Computed values

1. V3SiB4 in Pmmm: PBEsol energy of formation -0.72 eV per atom
2. AuSiP in R3m: r2SCAN energy of formation -0.24 eV per atom
3. MoVLiN3 in P63mc: r2SCAN energy of formation -0.90 eV per atom
4. GaLu3Se2 in I4/mmm: r2SCAN energy of formation -1.45 eV per atom